Computed values

| Compound | Space group | System | Functional | Static k value |
|---|---|---|---|---|
| SnZn₂SiN₄ | I4̄ | under biaxial strain of +2% in the (001) plane | GGA-PBEsol | 11.7 |
| Na₃FrI₄ | Cmmm | - | r2SCAN+D3(BJ)-ATM | 12.4 |